DFT results

| compound | space group | case | functional | result |
|---|---|---|---|---|
| Ti3MoIr2 | Cmmm | - | DFT-LDA | DOS within ~0.2 eV of E_F 0.449 states/eV per atom |
| Sc2C | P-3m1 | +1% biaxial strain in the (0001) plane | HSE | DOS within ~0.2 eV of E_F 0.547 states/eV per atom; mean carrier speed at the Fermi energy 2.733 10⁵ m/s; strain energy E_s 2.875 meV atom⁻¹; average of the two in-plane principal stresses (tension taken as positive) 2.532 GPa |
| HfTiAu2 | P4mm | at 10 GPa | HSE | DOS within ~0.2 eV of E_F 0.380 states/eV per atom; mean carrier speed at the Fermi energy 5.631 10⁵ m/s |
| B2 nickel monoaluminide | - | +1.5% shear strain between [110] and [001] | DFT-LDA | DOS within ~0.2 eV of E_F 0.399 states/eV per atom; mean carrier speed at the Fermi energy 7.157 10⁵ m/s; strain energy E_s 1.130 meV atom⁻¹; τ_shear 2.124 GPa |
| CdAuSn | F-43m | on the lattice of AgAuSn | r²SCAN | DOS within ~0.2 eV of E_F 0.289 states/eV per atom; mean carrier speed at the Fermi energy 11.84 10⁵ m/s; direction-averaged ω_p 7.057 eV; ρ × λ (directional average) 12.46 10⁻¹⁶ Ω m² |
| HfMoTi2N4 | Pmmm | on the lattice of HfZrTi2N4 | GGA-PBEsol | DOS within ~0.2 eV of E_F 0.497 states/eV per atom |
| Ta3W2Co | P4/mmm | on the lattice of Ta3W2Mo | GGA-PBEsol | DOS within ~0.2 eV of E_F 0.866 states/eV per atom |
| MgZrAuZn | F-43m | - | LDA (VWN)+SOC | DOS within ~0.2 eV of E_F 0.411 states/eV per atom; mean carrier speed at the Fermi energy 5.595 10⁵ m/s |
| InCu3O2 | R-3m | - | OFR2 | DOS within ~0.2 eV of E_F 0.075 states/eV per atom |
| cobalt monosilicide (CoSi) | P2_1/c | - | HSE12s | DOS within ~0.2 eV of E_F 0.080 states/eV per atom |
| Sr2Ir2GaGe | P4mm | - | vdW-DF3-opt1 | DOS within ~0.2 eV of E_F 0.525 states/eV per atom |
| V2Sn | I4/mmm | at 3 GPa | DFT-LDA | DOS within ~0.2 eV of E_F 0.700 states/eV per atom; mean carrier speed at the Fermi energy 3.148 10⁵ m/s |
| δ-AuSn | - | +2.4% biaxial strain in the (0001) plane | WC | DOS within ~0.2 eV of E_F 0.341 states/eV per atom; mean carrier speed at the Fermi energy 11.22 10⁵ m/s; average of the two in-plane principal stresses (tension taken as positive) 3.389 GPa |
| Sn2VS3Se3 | P3m1 | at 1 GPa | rVV10 | DOS within ~0.2 eV of E_F 0.410 states/eV per atom; spin polarization near E_F 76.53 %; maximum site-projected spin moment 1.329 μB |
| SnSiP2 | I-42d | on the lattice of ZnSiP2 | HSE | DOS within ~0.2 eV of E_F 0.491 states/eV per atom |
| BaCu2Al | R-3m | +1.5% uniaxial strain along [0001] | r²SCAN+D3(BJ) | DOS within ~0.2 eV of E_F 0.471 states/eV per atom; mean carrier speed at the Fermi energy 6.159 10⁵ m/s |